formula & symmetry & case & functional & remark & result \\
\hline
Zr2TiNi2Pd2As4 & Pm & - & DFT-r2SCAN & - & mean Bader charge (Zr) 1.63 e; mean Bader charge (Ti) 1.45 e; mean Bader charge (Ni) -0.14 e; mean Bader charge (Pd) -0.47 e; mean Bader charge (As) -0.87 e \\
BaCu2Si & Cmcm, No. 63 & - & DFT-r2SCAN & - & mean Bader charge (Ba) 1.13 e; mean Bader charge (Cu) -0.40 e; mean Bader charge (Si) -0.33 e \\
Cr2FePd8 & C2/m, No. 12 & - & DFT-r2SCAN & - & mean Bader charge (Cr) 0.93 e; mean Bader charge (Fe) 0.84 e; mean Bader charge (Pd) -0.34 e \\
Y3RhAg2 & P-3m1, No. 164 & - & DFT-r2SCAN & - & reflectance (450 nm) 39 %; reflectance (550 nm) 40 %; reflectance (633 nm) 50 %; reflectance (650 nm) 54 % \\
Sc3RhAl3Ge2 & P-62m, No. 189 & - & DFT-r2SCAN & - & calculated band gap 0.00 eV \\
Cu(OH)F & P21/c, No. 14 & - & DFT-HSE06 & - & sizes of the largest moments within atomic spheres (Cu) 0.79 μB \\
Cu5Sb & Cmmm, No. 65 & - & DFT-r2SCAN & - & field gradient Vzz (Sb) 4.73 ×10²¹ V/m²; field gradient's asymmetry (Sb) 0.22; quadrupole coupling size (Sb) 62.1 MHz; highest NQR line (Sb) 18.5 MHz \\
MgTi2Mo & P4/mmm, No. 123 & - & DFT-r2SCAN & - & nearest neighbours (Ti–Mo) 2.69 Å; nearest neighbours (Mg–Ti) 3.02 Å \\
FeRhPd2Pt2 & Pmc21, No. 26 & - & DFT-r2SCAN & metallic, and in good metals electrons carry most of the heat & bulk over shear modulus 2.53; longitudinal sound speed 4.82 km/s; transverse sound speed 2.45 km/s; mean sound speed 2.75 km/s; Debye temperature 336 K; minimum lattice thermal conductivity 0.91 W/(m K) \\
CaMgAuIn & Amm2, No. 38 & - & DFT-r2SCAN & - & volume 23.5 Å³/atom \\
Ni4Pt2O9 & P-3c1, No. 165 & - & r2SCAN+U & - & volume 10.1 Å³/atom \\
CsLaCo2Br8 & R-3, No. 148 & - & r2SCAN+U+rVV10 shifted to the HSE06 gap & - & refractive index at long wavelengths 1.84; electronic permittivity 3.39; refractive index at 589 nm 1.89; birefringence at long wavelengths 0.029; birefringence at 589 nm 0.037; Abbe number 26 \\
YRuH5 & Immm & 99Ru Mössbauer spectrum & DFT-r2SCAN & - & isomer shift against Ru metal (Ru) -0.24 mm/s; quadrupole coupling (Ru) 2.01 mm/s; field gradient Vzz (Ru) 26.0 ×10²¹ V/m²; field gradient's asymmetry (Ru) 0.24 \\
Mg5Pd6In & Immm, No. 71 & - & DFT-r2SCAN & - & mean Bader charge (Mg) 1.59 e; mean Bader charge (Pd) -1.39 e; mean Bader charge (In) 0.42 e \\
spinel MgFe2O4 & - & - & r2SCAN+U & - & mean Bader charge (Mg) 1.75 e; mean Bader charge (Fe) 1.92 e; mean Bader charge (O) -1.40 e \\
LaAg4Sn & F-43m & - & DFT-r2SCAN & - & absorption of a small sphere in water (400 to 700 nm) 14 μm²/μm³; absorption of a small sphere in water (700 to 1350 nm) 3.3 μm²/μm³ \\
RbSnSbTe3 & P21/m, No. 11 & - & r2SCAN+rVV10 & - & electrons per atom (filled shells, Rb 4p) 6.0; band centre from the valence band top (filled shells, Rb 4p) -11.94 eV; electrons per atom (filled shells, Sn 5s) 1.7; band centre from the valence band top (filled shells, Sn 5s) -6.62 eV; electrons per atom (filled shells, Sn 5p) 2.2; electrons per atom (filled shells, Sb 5s) 2.0 \\
NaFeCl14 & P1 & - & r2SCAN+rVV10 shifted to the HSE06 gap & - & refractive index at 589 nm (at 40° from a) 2.38; refractive index at 589 nm (at 35° from c) 2.46; refractive index at 589 nm (at 53° from a) 2.93 \\
LaMg2SnN & P4/mmm, No. 123 & - & DFT-r2SCAN & - & electrons per atom (filled shells, La 5d) 2.3; band centre from the Fermi level (filled shells, La 5d) -2.92 eV; electrons per atom (filled shells, La 4f) 0.2; band centre from the Fermi level (filled shells, La 4f) -2.16 eV; electrons per atom (filled shells, Sn 5s) 1.5; band centre from the Fermi level (filled shells, Sn 5s) -7.50 eV \\
Tl4SnSe3 & I4/mcm, No. 140 & - & r2SCAN+rVV10 & - & colour CIELAB (L*) 76; colour CIELAB (a*) 0.00; colour CIELAB (b*) -4; colour CIELAB (C*) 4 \\
NdNiGa & Pnma, No. 62 & - & DFT-r2SCAN & - & permittivity at 633 nm (ε1) 5.0; permittivity at 633 nm (ε2) 21 \\
Hf2Ti3TaN6 & C2/m, No. 12 & - & DFT-r2SCAN & - & states at Fermi level with spin-orbit coupling 0.42 per eV per atom; cohesive energy with spin-orbit coupling 6.94 eV/atom \\
Ni2CrSnO6 & R3, No. 146 & - & r2SCAN+U & - & plasma frequency 1.17 eV; rms Fermi velocity 1.30 ×10⁵ m/s; resistivity times mean free path 49.8 ×10⁻¹⁶ Ω m²; lowest plasma frequency 1.16 eV; highest plasma frequency 1.20 eV; resistivity times mean free path along best axis 45.6 ×10⁻¹⁶ Ω m² \\
UAuGe & P63/mmc & - & DFT-r2SCAN & - & states at the Fermi level 0.88 per eV per atom \\